Li<sub>2</sub>S<sub>4</sub>SiZn in I-42m / DFT-PBEsol / static relative permittivity: 8
AlKO<sub>2</sub> in P6<sub>3</sub>/mmc / DFT-PBEsol / static relative permittivity: 9
delafossite CuO<sub>2</sub>Y in R-3m, +2% (11-20) biaxial strain / DFT (r2SCAN) / static relative permittivity: 11
chalcopyrite AgAlSe<sub>2</sub> in I-42d / DFT (r2SCAN) / static relative permittivity: 8